Computed values

the monoclinic ordered InAs0.4Sb0.6 (010) surface (space group No. 8) (4.5 Å slab) was studied in DFT-r2SCAN, where its conduction band minimum below the vacuum level equals 3.65 eV.
Within vdW-DF3-opt2, a Si substitutional on C in a sheet of LiCN4H2O (site fraction 1/4) (remark: doubtful) is found to have a conduction band minimum below the vacuum level of 2.19 eV.
Within DFT-HSE06, the (11-20) surface of Sr2ScBiO6 (space group R-3) (8.7 Å film) is found to have a conduction band minimum below the vacuum level of 4.09 eV.
the monoclinic ScSeS (110) surface (space group No. 12) (14.5 Å slab) was studied in DFT-r2SCAN, where its conduction band minimum below the vacuum level equals 3.59 eV.
The (010) surface of YInSe3 (space group P21/m) (4.1 Å film) was studied in HSE12, where its conduction band minimum below the vacuum level equals 3.69 eV.
The (010) surface of FeBi2SnO6 (space group P21/c) (9.0 Å film) was studied in HSE12s, where its conduction band minimum below the vacuum level equals 2.96 eV.
the tetragonal SrTe2 (100) surface (space group No. 140) (6.9 Å slab) was studied in N12-SX, where its conduction band minimum below the vacuum level equals 3.40 eV.
Within r2SCAN+rVV10, a 2D sheet of monoclinic Bi2ScSbTe6 (space group No. 6) (1-layer-thick film) (remark: doubtful) is found to have a conduction band minimum below the vacuum level of 4.44 eV.
Within vdW-DF2, the monoclinic VCuO3 (010) surface (space group No. 8) (6.3 Å slab) is found to have a conduction band minimum below the vacuum level of 5.25 eV.
Within DFT-PBEsol, the tetragonal tristrontium aluminate (101) surface (space group No. 139) (7.4 Å slab) is found to have a conduction band minimum below the vacuum level of 2.20 eV.
Within r2SCAN+SOC, the (100) surface of MgGaNO (space group Pca21) (14.0 Å film) is found to have a conduction band minimum below the vacuum level of 3.05 eV.
Within DFT-HSE06, the tetragonal MgBaO2 (100) surface (space group No. 129) (9.8 Å slab) is found to have a conduction band minimum below the vacuum level of 1.08 eV.
Within DFT-PBEsol, the tetragonal InNa4Br5 (100) surface (space group No. 87) (14.4 Å slab) is found to have a conduction band minimum below the vacuum level of 1.98 eV.
Within DFT (LDA), a 2D sheet of monoclinic GaBNP (space group No. 12) (5-layer stack) is found to have a conduction band minimum below the vacuum level of 4.43 eV.
the orthorhombic Ga3PAs2 (110) surface (space group No. 20) (5.3 Å slab) was studied in WC (remark: doubtful: the cells may differ in a second way, such as a distortion that only some of them made, so their differences needn't come from the stated change), where its conduction band minimum below the vacuum level equals 3.45 eV.
The (11-20) surface of HgGaSbTe (space group R3m) (8.9 Å film) was studied in N12-SX, where its conduction band minimum below the vacuum level equals 3.64 eV.